Calculated properties

* CaMg<sub>2</sub>Bi<sub>2</sub> [P-3m1], under uniaxial strain of +1% in the [1-100] direction: r2SCAN meta-GGA (remark: without LO-TO splitting) highest zone-center phonon 240 cm-1
* BaGeP<sub>2</sub>O<sub>8</sub> [C2/m], cell parameters taken from BaMoP<sub>2</sub>O<sub>8</sub>: DFT (PBE) calculated smallest direct gap 3.571 eV
* Sr<sub>3</sub>MgNb<sub>2</sub>O<sub>9</sub> [P-3m1]: revPBE calculated band gap 2.8 eV
* ScB<sub>2</sub>As<sub>3</sub> [P-3m1]: DFT-LDA formation energy 0.1 eV/atom
* Al7GaN4P4 [Pm], at 2 GPa: DFT (PBEsol) volume 15 Å³/atom
* HfZrTi<sub>4</sub>N<sub>6</sub> [C2], shear strain of +2.25% between the [001] and [010] directions: PET-OMat-S (machine-learned potential) energy relative to the unstrained cell 2.256 meV/atom, shear stress 3.101 GPa
* TiNbCo6 [P4/mmm], -1% uniaxial strain along [001]: DFT (PBEsol) calculated band gap 0.0 eV
* InPO4 [Cmmm]: DFT (PBE) hole mass (harmonic mean over directions) 1.556 m_e, shear modulus (Hill average) 89.92 GPa, Young's modulus (Hill average) 233.7 GPa, Poisson's ratio (Hill average) 0.300, longitudinal speed of sound in a polycrystal 7.478 km/s
* BeGeSb2 [R3m]: DFT (PBE) calculated band gap 0.0 eV
* SnO, two-dimensional crystal: r2SCAN meta-GGA electron affinity 2.8 eV
* CdZnSe<sub>2</sub> [P3m1], -0.5% (0001) biaxial strain: WC (remark: without LO-TO splitting) highest zone-center phonon 218 cm-1
* LaB<sub>6</sub> [Pm-3m], -3% (111) biaxial strain: rSCAN density of states within about 0.2 eV of the Fermi level 0.110 states/eV per atom
* willemite-II Si<sub>3</sub>N<sub>4</sub>, P = 5 GPa: r2SCAN meta-GGA calculated band gap 4.7 eV [experimental value: Si3N4 (amorphous) at ambient pressure: band gap 5.0 eV (approximate value)]
* K<sub>4</sub>HgAs<sub>2</sub> [R-3m]: PET-MAD-S 1.6 (machine-learned potential) elastic constant C44 3.74 GPa, Poisson's ratio (Hill average) 0.317, longitudinal speed of sound in a polycrystal 2.813 km/s, transverse speed of sound in a polycrystal 1.458 km/s, elastic Debye temperature 144.3 K
* cubic BAs [F-43m]: HSE06 hybrid DFT calculated band gap 1.9 eV [experimental value: band gap 1.8 eV (approximate value)]
* β-Ge<sub>3</sub>N<sub>4</sub>, under uniaxial strain of +0.75% in the [1-100] direction: PET-OMAD-S (machine-learned potential) volume 12 Å³/atom